Calculated properties

Task: estimate the HSE06 result for a Ni$_{Mn}$ center in CsMnF$_4$ (cesium manganese fluoride) (#85) (1 in 4).
Answer: calculated widest gap near the Fermi level 2.898 eV, calculated gap between filled and empty levels 2.898 eV, net spin moment of the cell 13 μB and largest spin moment on one atom 3.439 μB